crystal & space group & theory & film's extinction coefficient k at 248 nm & film's refractive index n at 248 nm \\
\hline
Aurivillius-phase lead bismuth niobate & Cmc2₁ & r2SCAN with the gap of HSE06, with independent particles & 0.37 & 3.28 \\
BaAu4Cd4 & P42/nmc & r2SCAN, with independent particles & 1.71 & 1.22 \\
PbSi₃Te₄ & R3m & r2SCAN+rVV10 with the gap of HSE06, with independent particles & 2.56 & 1.40 \\
Rh₇Ge & Cmmm & r2SCAN, with independent particles & 2.60 & 1.19 \\
TiW₃N₄ & Pm3̄m & r2SCAN, with independent particles & 1.29 & 1.64 \\
Ti₃Ir₂In₃ & P6̄2m & r2SCAN, with independent particles & 3.11 & 1.77 \\
Mn5GeB2 & I4/mcm & r2SCAN, with independent particles & 2.29 & 2.16 \\
Cr8Tc & I4/mmm & r2SCAN, with independent particles & 3.61 & 1.63 \\
K2NiF4-type Ba₂RuO₄ & I4/mmm & r2SCAN, with independent particles & 0.52 & 2.38 \\
B2 ScAl & Pm-3m & r2SCAN, with independent particles & 1.78 & 1.56 \\
Cu₃MgFe₂O₈ & R3̄m & r2SCAN+U, with independent particles & 1.01 & 1.66 \\
Mg₃V₄(PO₄)₆ & P1̄ & r2SCAN+U with the gap of HSE06, with independent particles & 0.16 & 2.01 \\